A Ga atom (bonded to 4 O; 2.64 Å from the defect) at interstitial H (charge -1; as a hydroxyl; nearest metals Ga at 2.4 Å, Ga at 2.6 Å, Zn at 2.7 Å, Ga at 3.0 Å and Ga at 3.2 Å) in a-GaZnO (Ga:Zn = 5:1) was studied in HSE06 on r²SCAN geometries (remark: such values missed their lab check; a learned potential made the glass; metals trap two of the electrons; includes a lasting rearrangement of the glass; the sign means little, as η is near 1), where its quadrupole coupling C_Q of ⁷¹Ga equals -12.3 MHz.
Within HSE06 on r²SCAN geometries, a Ga atom (bonded to 4 O; 3.34 Å from the defect) at an O vacancy (charge +2; the missing O was bonded to 3 Ga; nearest metals Ga at 1.7 Å, Ga at 2.0 Å, Ga at 2.8 Å, Ga at 3.3 Å and Ga at 3.3 Å) in amorphous Ga2O3 (remark: such values missed their lab check; a learned potential made the glass; includes a lasting rearrangement of the glass; the sign means little, as η is near 1) is found to have a quadrupole coupling C_Q of ⁷¹Ga of 20.3 MHz.
A Ga atom (bonded to 5 O; 3.52 Å from the defect) at an O vacancy (charge +2; the missing O was bonded to 1 In, 2 Ga and 1 Zn; nearest metals Ga at 1.9 Å, Zn at 2.2 Å, In at 2.3 Å, Ga at 2.4 Å and Ga at 3.5 Å) in amorphous 1:4:1 indium-gallium-zinc oxide was studied in DFT-r2SCAN (remark: such values missed their lab check; a learned potential made the glass; includes a lasting rearrangement of the glass), where its quadrupole coupling C_Q of ⁷¹Ga equals 24.4 MHz and its field-gradient asymmetry η equals 0.49.